At the a calculation of effective masses (r²SCAN on HSE06's structure, without spin-orbit coupling) level, Th2PON (Amm2) shows a hole effective mass in the lightest direction of 0.23 m_0, an effective hole mass mh* along the direction of largest mass of 2.68 m_0, an energy separation to the next band at the valence band maximum of 0.26 eV, a smallest vertical gap to the next band up among states near the conduction band edge of 0.60 eV and a minimum energy spacing between the highest and second-highest valence bands near the band edge of 0.17 eV.
At the r²SCAN+rVV10, from the optical spectrum level, LiIr2Zn2 (R-3m) (wavelength: 517, thickness: 10) shows a Drude plasma energy ħω_p of 5.27 eV.
At the r²SCAN level, demicheleite-(I) (BiSI) shows an electronic part of the relative permittivity (εel) of 8.66.
According to r²SCAN, Na3VO4 (Pmn21) has a density ρ of 2.60 g/cm³, a formation energy ΔEcp relative to the most competing phases of -101 meV atom⁻¹ and a crystal binding energy relative to isolated atoms of 4.75 eV per atom. Measurements on Na3VO4 (cubic) find a density of 2.722 g/cm³.